DFT results

compound  symmetry  case  theory  strain energy [meV atom⁻¹]  uniaxial stress σ (positive in tension) [GPa]
Ge2Au2Te5  P-3m1  uniaxially strained by -2.4% along [1-100], zero transverse strain  rev-vdW-DF2  4.867  -2.619